Simulation summary

When gamma-LiFeO2 is calculated with spin-polarised G0W0@HSE06 (with PBE+U's spin-orbit coupling added), the exchange splitting of the conduction band minimum from G0W0 on top of HSE06 including spin-orbit coupling is 0.00 eV, the fundamental gap from one-shot GW on top of HSE06 including spin–orbit effects is 4.23 eV and the offset of the lowest unoccupied d level above the conduction band edge from HSE06-based G₀W₀ including spin-orbit coupling is 0.00 eV.